First-principles data

Compound	Space group	Case	Functional	Remark	Surface energy [J/m^2]
Ga5P3As2	R3m	(11-20) surface, 7.9 Å film	PET-OMAD-S+D3(BJ) (machine-learned potential)	-	1.05
rutile germanium dioxide(110)	P42/mnm	film thickness 9.4 Å	PBEsol+D3(BJ)	doubtful: it includes the strain energy of another functional's geometry	1.47
B19 MgCd(110)	-	film thickness 6.9 Å	GGA-PBEsol	doubtful: it includes the strain energy of another functional's geometry	0.84
AgCu3O2(110)	Cmce	film thickness 8.8 Å	GGA-PBEsol	doubtful: the cells may differ in a second way, such as a distortion that only some of them made, so their differences needn't come from the stated change	0.86
lithium nitride hydride (Li4NH)	I41/a	(110) face, film thickness 6.8 Å	PET-MAD-S 1.6 (machine-learned potential)	-	0.89
Hg2SeTe(11-20)	P3m1	film thickness 8.8 Å	PET-OMAD-S (machine-learned potential)	-	0.11
HfZrCN	P4/mmm	(110) surface, 6.9 Å film	PET-MAD-S 1.6 (machine-learned potential)	-	1.70
Mg3O2Se	P-3m1	(11-20) surface, 5.0 Å film	SevenNet-l3i5 (machine-learned potential)	-	0.71